Relaxed structures from a DFT study of interstitial Cu at the Cd core of the 30° Shockley partial in CdTe (F-43m)

They can include metastable forms and reference structures, such as a clean host or a free molecule. Learned potentials proposed many of the starting structures, and made any amorphous part.

The defect in the dipole's cell (Cd288CuTe288, net moment 1 μB), relaxed in r2SCAN:
577
Lattice="24.8616 -22.7179 1.0841 23.4425 22.7179 -1.3517 0 0 18.5481" pbc="T T T"
Cd 33.178 11.878 -0.663
Te 30.523 10.881 -0.553
Cd 17.084 11.751 -0.553
Te 27.887 7.091 -0.465
Cd 22.484 8.001 -0.457
Cd 30.543 8.058 -0.545
Te 22.476 10.846 -0.491
Cd 25.151 11.804 -0.492
Te 17.123 14.614 -0.543
Te 25.171 14.642 -0.461
Cd 19.814 15.55 -0.465
Cd 27.849 15.613 -0.503
Cd 27.961 4.263 -0.376
Te 19.881 18.4 -0.369
Te 27.895 18.446 -0.415
Cd 22.574 19.371 -0.361
Cd 25.516 0.47 -0.151
Cd 17.446 0.376 -0.06
Cd 33.445 0.326 -0.029
Te 20.358 -4.248 0.127
Cd 31.09 -3.366 0.109
Cd 23.015 -3.309 0.057
Te 36.636 -4.2 0.214
Te 17.769 -8.028 0.348
Cd 36.602 -7.088 0.319
Cd 15.044 -3.244 0.346
Cd 12.417 -7.071 0.618
Cd 39.353 -3.343 0.607
Cd 37.102 0.853 0.628
Te 9.737 -8.028 0.735
Te 12.399 -4.277 0.694
Cd 7.133 -3.278 0.853
Te 39.574 -0.491 0.949
Te 47.605 -0.503 0.876
Te 7.231 -0.446 0.969
Cd 44.965 0.468 0.959
Cd 4.596 0.503 1.093
Te 4.868 3.336 1.332
Cd 7.592 4.256 1.341
Cd 39.952 4.378 1.337
Te 7.652 7.11 1.443
Te 39.933 7.183 1.414
Te 13.116 3.18 1.617
Cd 10.37 7.981 1.552
Cd 13.068 11.788 1.638
Te 37.279 3.489 1.679
Te 15.759 7.037 1.731
Cd 34.531 8.161 1.659
Te 34.528 10.964 1.655
Cd 15.774 4.169 1.78
Te 31.916 7.08 1.755
Cd 18.438 7.974 1.817
Te 18.441 10.832 1.773
Te 26.504 10.867 1.825
Cd 21.122 11.773 1.827
Cd 29.174 11.833 1.769
Te 29.181 14.661 1.807
Te 21.267 3.302 1.928
Te 29.345 3.288 1.932
Cd 31.983 4.261 1.904
Te 23.858 7.08 1.868
Cd 26.523 8.034 1.852
Te 21.155 14.622 1.854
Cd 23.837 15.581 1.863
Cd 26.58 19.402 1.913
Cd 13.597 0.31 1.991
Cd 23.93 4.241 1.958
Te 23.895 18.422 1.952
Te 26.862 -0.493 2.182
Te 35.031 -0.456 2.187
Cd 21.506 0.474 2.166
Cd 29.505 0.46 2.174
Te 18.871 -0.484 2.254
Te 24.38 -4.256 2.381
Te 32.506 -4.259 2.431
Cd 27.048 -3.328 2.371
Te 21.71 -19.418 2.528
Cd 24.396 -18.444 2.452
Te 24.469 -15.607 2.534
Cd 27.158 -14.657 2.505
Te 27.177 -11.813 2.526
Cd 29.865 -10.883 2.54
Te 21.783 -8.027 2.545
Te 29.856 -8.032 2.493
Cd 24.454 -7.09 2.485
Cd 32.544 -7.122 2.546
Cd 19.008 -3.307 2.453
Cd 35.182 -3.306 2.474
Cd 19.179 -14.614 2.632
Te 35.244 -11.866 2.618
Cd 21.825 -10.854 2.573
Te 16.371 -4.283 2.63
Te 19.148 -11.797 2.672
Te 37.945 -8.053 2.651
Cd 16.422 -7.092 2.676
Cd 13.775 -10.843 2.858
Te 13.755 -8.035 2.92
Cd 40.641 -7.151 2.851
Te 40.695 -4.285 2.93
Cd 43.407 -3.359 3.027
Cd 11.122 -3.275 3.039
Cd 8.41 -7.071 3.062
Te 8.438 -4.254 3.153
Te 43.563 -0.508 3.237
Te 11.186 -0.471 3.327
Cd 8.575 0.538 3.27
Cd 40.937 0.531 3.268
Te 3.272 -0.475 3.409
Cd 0.628 0.482 3.471
Te 41.187 3.33 3.649
Te 8.946 3.347 3.667
Cd 38.597 8.12 3.746
Cd 11.717 4.179 3.865
Te 11.699 7.048 3.895
Te 35.908 7.212 3.942
Cd 35.884 4.415 3.983
Cd 14.396 7.954 4.046
Te 14.405 10.83 3.971
Cd 33.174 11.888 3.984
Te 17.21 3.283 4.142
Te 19.815 7.07 4.148
Cd 30.553 8.045 4.077
Te 22.478 10.851 4.149
Te 30.524 10.872 4.075
Cd 17.088 11.766 4.087
Cd 25.154 11.806 4.146
Te 17.12 14.628 4.09
Cd 27.851 15.615 4.133
Te 33.317 3.299 4.204
Cd 19.878 4.222 4.236
Cd 27.971 4.254 4.242
Te 27.893 7.085 4.163
Cd 22.489 8.007 4.183
Te 25.173 14.643 4.178
Cd 19.812 15.56 4.17
Te 27.897 18.447 4.22
Te 25.316 3.3 4.28
Te 19.875 18.412 4.258
Cd 22.572 19.374 4.275
Cd 33.516 0.477 4.422
Te 14.902 -0.502 4.501
Te 22.867 -0.481 4.495
Te 30.89 -0.51 4.48
Cd 25.511 0.471 4.488
Cd 17.522 0.473 4.576
Cd 28.406 -18.442 4.741
Te 28.424 -4.262 4.698
Cd 31.103 -3.351 4.731
Cd 23.022 -3.311 4.696
Te 25.708 -19.401 4.766
Te 28.488 -15.597 4.821
Cd 25.835 -10.872 4.844
Te 25.809 -8.032 4.806
Cd 28.487 -7.107 4.804
Te 20.368 -4.26 4.77
Te 36.617 -4.208 4.825
Cd 20.431 -18.434 4.86
Te 20.472 -15.605 4.942
Cd 31.189 -14.672 4.85
Cd 23.153 -14.647 4.859
Te 23.155 -11.813 4.889
Te 31.213 -11.818 4.861
Cd 33.914 -10.919 4.938
Te 33.916 -8.047 4.872
Cd 20.433 -7.084 4.867
Cd 15.027 -3.279 4.947
Cd 17.805 -10.857 5
Te 17.771 -8.042 4.989
Cd 36.597 -7.09 4.952
Te 15.124 -11.787 5.161
Cd 12.42 -7.08 5.256
Cd 39.324 -3.387 5.25
Te 9.735 -8.019 5.377
Te 12.395 -4.276 5.353
Cd 7.137 -3.283 5.483
Te 47.573 -0.498 5.504
Te 39.605 -0.514 5.592
Te 7.249 -0.45 5.596
Cd 44.923 0.465 5.561
Cd 4.612 0.504 5.734
Cd 12.488 0.305 5.826
Te 4.877 3.336 5.971
Cd 7.606 4.25 5.999
Cd 39.959 4.379 5.983
Te 7.657 7.105 6.089
Te 39.929 7.181 6.056
Cd 37.233 0.752 6.167
Te 13.033 3.171 6.184
Cd 10.379 7.96 6.236
Te 37.261 3.507 6.293
Cd 34.54 8.136 6.265
Te 34.534 10.944 6.283
Cd 13.062 11.792 6.276
Cd 15.743 4.075 6.439
Te 15.737 6.974 6.373
Te 31.902 7.116 6.405
Te 18.432 10.815 6.409
Cd 29.175 11.827 6.397
Te 29.179 14.655 6.441
Cd 31.93 4.298 6.487
Te 23.865 7.079 6.502
Cd 18.406 7.951 6.456
Cd 26.532 8.028 6.482
Te 26.506 10.862 6.459
Cd 21.112 11.767 6.465
Te 21.148 14.619 6.487
Cd 23.832 15.58 6.499
Cd 26.581 19.401 6.549
Te 21.275 3.301 6.568
Te 29.308 3.292 6.579
Cd 23.938 4.241 6.588
Te 23.893 18.422 6.587
Te 26.873 -0.49 6.811
Te 34.867 -0.513 6.787
Cd 21.513 0.471 6.801
Cd 29.521 0.466 6.778
Te 18.879 -0.479 6.886
Te 24.383 -4.255 7.021
Cd 27.051 -3.325 7.007
Cd 24.396 -18.445 7.091
Cd 27.156 -14.656 7.141
Te 29.851 -8.035 7.128
Cd 24.455 -7.09 7.122
Te 32.498 -4.265 7.066
Cd 35.193 -3.376 7.113
Cd 18.991 -3.306 7.072
Te 21.711 -19.424 7.17
Te 24.469 -15.608 7.172
Te 27.175 -11.813 7.162
Cd 21.824 -10.854 7.212
Cd 29.863 -10.885 7.174
Te 21.784 -8.027 7.187
Cd 32.539 -7.127 7.177
Cd 19.177 -14.616 7.27
Te 35.245 -11.88 7.269
Te 19.148 -11.799 7.312
Te 37.942 -8.051 7.288
Cd 16.421 -7.078 7.305
Te 16.357 -4.274 7.261
Cd 13.774 -10.844 7.49
Cd 40.64 -7.156 7.492
Te 13.757 -8.036 7.558
Te 40.692 -4.289 7.573
Cd 8.405 -7.071 7.706
Cd 43.407 -3.366 7.663
Cd 11.084 -3.216 7.671
Te 8.424 -4.257 7.793
Te 43.59 -0.517 7.883
Cd 8.646 0.431 7.91
Cd 40.978 0.509 7.917
Te 3.261 -0.474 8.036
Cd 0.61 0.48 8.095
Te 11.236 -0.484 8.159
Te 8.929 3.285 8.315
Te 41.182 3.316 8.291
Cd 38.591 8.124 8.385
Cd 11.702 4.035 8.524
Te 11.708 6.953 8.548
Cd 35.856 4.419 8.611
Te 35.903 7.214 8.573
Te 14.398 10.822 8.605
Cd 33.181 11.875 8.611
Cd 14.377 7.944 8.669
Cd 30.539 8.07 8.722
Te 30.52 10.892 8.716
Cd 17.083 11.757 8.721
Te 17.118 14.621 8.728
Te 17.201 3.231 8.787
Te 33.283 3.321 8.806
Te 19.813 7.057 8.778
Te 27.887 7.089 8.804
Cd 22.488 7.999 8.815
Te 22.478 10.844 8.781
Cd 25.154 11.801 8.779
Te 25.172 14.639 8.811
Cd 19.81 15.557 8.806
Cd 27.85 15.61 8.767
Te 25.299 3.296 8.922
Cd 19.854 4.206 8.865
Cd 27.945 4.258 8.887
Te 19.872 18.409 8.897
Te 27.896 18.443 8.857
Cd 22.57 19.374 8.911
Te 14.862 -0.556 8.965
Te 22.863 -0.482 9.134
Te 30.865 -0.512 9.113
Cd 25.51 0.467 9.114
Cd 33.474 0.512 9.073
Cd 17.446 0.376 9.215
Te 28.422 -4.265 9.334
Cd 23.013 -3.312 9.331
Te 25.703 -19.404 9.406
Cd 28.402 -18.444 9.374
Te 25.808 -8.035 9.443
Cd 28.486 -7.11 9.441
Te 20.355 -4.251 9.401
Cd 31.1 -3.351 9.367
Cd 20.427 -18.438 9.497
Te 28.482 -15.599 9.458
Cd 23.152 -14.65 9.497
Cd 31.18 -14.668 9.484
Te 23.154 -11.817 9.526
Te 31.209 -11.814 9.498
Cd 25.834 -10.874 9.482
Te 33.912 -8.037 9.509
Cd 20.428 -7.075 9.505
Te 36.62 -4.212 9.476
Te 20.47 -15.61 9.58
Cd 17.803 -10.851 9.636
Cd 33.907 -10.904 9.569
Te 17.765 -8.035 9.623
Cd 36.6 -7.098 9.593
Cd 15.045 -3.246 9.621
Te 15.122 -11.784 9.798
Cd 12.419 -7.074 9.894
Cd 39.329 -3.385 9.895
Te 9.739 -8.031 10.01
Te 12.4 -4.279 9.968
Cd 7.133 -3.277 10.127
Te 47.577 -0.498 10.143
Te 39.586 -0.507 10.231
Te 7.231 -0.445 10.242
Cd 44.93 0.467 10.215
Cd 4.596 0.504 10.363
Te 4.869 3.336 10.607
Cd 7.593 4.256 10.615
Cd 39.95 4.378 10.621
Te 7.653 7.11 10.717
Te 39.925 7.18 10.692
Cd 10.371 7.981 10.827
Cd 37.219 0.759 10.857
Te 13.118 3.18 10.891
Te 37.246 3.513 10.92
Cd 34.539 8.134 10.898
Te 34.533 10.943 10.921
Cd 13.066 11.791 10.915
Te 15.761 7.037 11.005
Te 31.896 7.13 11.04
Te 18.443 10.832 11.044
Cd 29.173 11.834 11.043
Cd 15.777 4.169 11.054
Cd 31.908 4.315 11.09
Te 23.859 7.078 11.141
Cd 18.44 7.974 11.089
Cd 26.525 8.031 11.121
Te 26.504 10.865 11.098
Cd 21.124 11.773 11.098
Te 21.155 14.621 11.121
Te 29.18 14.662 11.081
Cd 23.838 15.581 11.133
Te 21.268 3.301 11.203
Te 29.295 3.294 11.214
Cd 23.932 4.239 11.234
Te 23.895 18.422 11.219
Cd 26.581 19.4 11.183
Cd 13.599 0.31 11.266
Te 26.856 -0.495 11.446
Te 34.847 -0.52 11.399
Cd 21.506 0.473 11.44
Cd 29.497 0.468 11.406
Te 18.871 -0.486 11.529
Cd 27.046 -3.328 11.64
Cd 24.386 -18.447 11.731
Te 24.379 -4.259 11.654
Te 32.49 -4.27 11.705
Cd 19.007 -3.309 11.727
Te 21.697 -19.421 11.817
Te 24.465 -15.609 11.812
Cd 27.154 -14.66 11.781
Te 27.173 -11.816 11.801
Cd 21.821 -10.857 11.847
Cd 29.861 -10.888 11.814
Te 21.781 -8.03 11.819
Te 29.848 -8.038 11.767
Cd 24.452 -7.093 11.758
Cd 32.537 -7.134 11.82
Cd 35.181 -3.383 11.758
Cd 19.173 -14.617 11.905
Te 35.243 -11.866 11.894
Te 19.144 -11.801 11.946
Te 37.941 -8.048 11.932
Te 16.371 -4.287 11.905
Cd 16.422 -7.095 11.951
Cd 13.775 -10.851 12.131
Cd 40.641 -7.158 12.13
Te 13.755 -8.042 12.194
Te 40.69 -4.289 12.216
Cd 8.409 -7.069 12.333
Cd 43.405 -3.366 12.302
Cd 11.123 -3.275 12.313
Te 8.438 -4.253 12.425
Te 43.567 -0.514 12.522
Cd 8.576 0.537 12.543
Te 11.186 -0.471 12.599
Cd 40.956 0.534 12.556
Te 3.27 -0.476 12.676
Cd 0.626 0.482 12.728
Te 8.947 3.347 12.94
Te 41.141 3.329 12.951
Cd 38.592 8.113 13.028
Cd 11.718 4.179 13.139
Cd 35.842 4.412 13.239
Te 11.699 7.047 13.169
Te 35.902 7.208 13.207
Te 14.405 10.83 13.246
Cd 33.175 11.888 13.241
Cd 14.396 7.953 13.319
Te 17.212 3.282 13.416
Te 33.262 3.338 13.409
Te 19.816 7.069 13.422
Te 27.885 7.09 13.443
Cd 30.539 8.062 13.367
Te 22.479 10.85 13.421
Te 30.521 10.887 13.357
Cd 17.09 11.76 13.359
Cd 25.155 11.805 13.419
Te 17.124 14.621 13.364
Te 25.173 14.643 13.45
Cd 19.817 15.553 13.441
Cd 27.851 15.615 13.407
Cd 19.88 4.222 13.512
Cd 27.962 4.26 13.537
Cd 22.491 8.007 13.457
Te 19.882 18.403 13.526
Te 27.896 18.447 13.493
Cd 22.577 19.373 13.546
Cd 33.443 0.54 13.642
Te 25.311 3.299 13.565
Te 30.846 -0.511 13.738
Te 14.903 -0.502 13.776
Te 22.868 -0.482 13.769
Cd 25.514 0.47 13.758
Cd 17.524 0.472 13.85
Te 25.707 -19.402 14.039
Cd 28.406 -18.441 14.014
Te 20.368 -4.263 14.044
Te 28.417 -4.266 13.971
Cd 23.021 -3.312 13.968
Cd 31.093 -3.349 14.002
Cd 20.397 -18.439 14.141
Te 28.488 -15.597 14.095
Cd 23.142 -14.653 14.135
Cd 31.19 -14.671 14.124
Te 31.213 -11.816 14.136
Cd 25.829 -10.876 14.119
Te 25.804 -8.036 14.08
Te 33.916 -8.043 14.149
Cd 20.432 -7.087 14.142
Cd 28.482 -7.111 14.079
Te 36.615 -4.187 14.126
Te 20.458 -15.611 14.22
Te 23.148 -11.818 14.163
Cd 33.914 -10.916 14.214
Cd 36.596 -7.079 14.233
Cd 15.027 -3.279 14.221
Cd 17.803 -10.861 14.276
Te 17.77 -8.046 14.264
Te 15.123 -11.795 14.438
Cd 12.42 -7.079 14.527
Cd 39.337 -3.382 14.547
Te 9.735 -8.019 14.645
Te 12.395 -4.276 14.626
Cd 7.136 -3.283 14.756
Te 47.595 -0.5 14.771
Cd 44.953 0.472 14.826
Te 39.629 -0.52 14.907
Te 7.248 -0.45 14.868
Cd 4.611 0.503 15.002
Cd 12.487 0.305 15.099
Te 4.879 3.336 15.243
Cd 7.608 4.25 15.272
Cd 39.887 4.325 15.318
Te 39.902 7.138 15.338
Te 7.658 7.105 15.362
Te 13.033 3.17 15.457
Cd 10.38 7.961 15.509
Cd 34.519 8.157 15.503
Te 34.53 10.961 15.55
Te 37.14 3.451 15.587
Te 15.737 6.972 15.646
Cd 13.062 11.794 15.55
Cd 15.743 4.074 15.712
Cd 31.965 4.288 15.744
Te 31.901 7.109 15.683
Cd 18.406 7.948 15.73
Te 18.433 10.812 15.683
Te 26.505 10.866 15.736
Cd 21.113 11.765 15.738
Cd 29.174 11.831 15.682
Te 29.178 14.658 15.719
Te 21.276 3.301 15.846
Te 23.862 7.08 15.78
Cd 26.527 8.033 15.761
Te 21.15 14.616 15.761
Cd 23.833 15.58 15.772
Cd 26.582 19.4 15.823
Te 29.331 3.306 15.866
Cd 23.938 4.242 15.872
Te 23.894 18.422 15.86
Te 34.762 -0.487 16.001
Cd 29.509 0.482 16.038
Te 26.868 -0.49 16.088
Cd 21.517 0.471 16.075
Cd 37.44 0.614 16.101
Te 18.882 -0.478 16.161
Te 24.38 -4.258 16.295
Te 32.489 -4.255 16.343
Cd 18.992 -3.305 16.346
Cd 27.047 -3.326 16.28
Te 21.704 -19.419 16.44
Cd 24.391 -18.445 16.362
Te 24.467 -15.608 16.445
Cd 27.155 -14.656 16.414
Te 27.175 -11.813 16.436
Cd 29.862 -10.884 16.448
Te 29.851 -8.033 16.402
Cd 24.45 -7.094 16.397
Cd 35.186 -3.394 16.432
Cd 19.15 -14.64 16.549
Te 35.245 -11.879 16.543
Cd 21.814 -10.865 16.486
Te 21.779 -8.036 16.461
Cd 32.537 -7.122 16.452
Te 16.358 -4.272 16.534
Te 19.138 -11.818 16.587
Te 37.943 -8.048 16.563
Cd 16.422 -7.077 16.578
Cd 13.775 -10.839 16.762
Te 13.757 -8.032 16.83
Cd 40.645 -7.168 16.769
Te 40.71 -4.305 16.852
Cd 43.424 -3.383 16.939
Cd 11.082 -3.215 16.944
Cd 8.405 -7.072 16.977
Te 8.423 -4.258 17.066
Te 43.679 -0.541 17.157
Cd 8.643 0.43 17.184
Cd 41.065 0.42 17.247
Cu 35.427 1.851 17.21
Te 3.27 -0.475 17.309
Te 11.234 -0.484 17.432
Cd 0.621 0.48 17.369
Te 8.928 3.284 17.588
Te 41.179 3.265 17.572
Cd 38.607 8.146 17.662
Cd 11.701 4.034 17.797
Te 11.707 6.952 17.822
Te 35.888 7.322 17.844
Cd 14.377 7.942 17.942
Te 14.399 10.818 17.876
Cd 35.967 4.576 18
Te 17.199 3.231 18.061
Te 33.369 3.266 18.052
Cd 19.851 4.206 18.14
Te 19.811 7.057 18.053
Te 14.861 -0.554 18.238
Te 25.313 3.3 18.202
Te 22.868 -0.478 18.411
Te 30.816 -0.524 18.395
Cd 28.405 -18.444 18.645
Te 28.412 -4.272 18.609
Te 25.706 -19.403 18.673
Te 28.484 -15.598 18.73
Te 25.804 -8.038 18.717
Cd 28.483 -7.117 18.717
Cd 20.405 -18.445 18.768
Cd 23.147 -14.655 18.769
Cd 31.181 -14.665 18.757
Te 23.15 -11.821 18.799
Te 31.211 -11.811 18.771
Cd 25.83 -10.878 18.756
Cd 33.908 -10.899 18.843
Te 33.915 -8.031 18.78
Cd 20.432 -7.071 18.778
Te 20.464 -15.616 18.853
Cd 17.811 -10.842 18.909
Te 15.129 -11.766 19.071
